DFT results

When a C atom (in C8H8O2Ru; bonded to H, 2 C and Ru; one of 4 alike) of the adsorbed product of the step Ru(chd)(CO)3 → Ru(chd)(CO)2* + CO (chd = 1,3-cyclohexadiene) on hydroxylated α-cristobalite SiO<sub>2</sub>(101) (single silanols, 4.9 OH/nm²) (at a coverage of 0.61/nm²) is calculated with r2SCAN ΔSCF on r2SCAN+rVV10 geometries (remark: not checked against measurements; the product may have lower forms), the core-level C 1s binding-energy shift (relative to C bonded to H, 2 C and Ru in gaseous Ru(chd)(CO)3, 1.43, 1.51 and 2.22 Å from its heavy neighbours) is -0.32 eV, the initial-state part of the C 1s shift (relative to C bonded to H, 2 C and Ru in gaseous Ru(chd)(CO)3, 1.43, 1.51 and 2.22 Å from its heavy neighbours) is 0.11 eV and the final-state (screening) part of the C 1s shift (relative to C bonded to H, 2 C and Ru in gaseous Ru(chd)(CO)3, 1.43, 1.51 and 2.22 Å from its heavy neighbours) is -0.43 eV.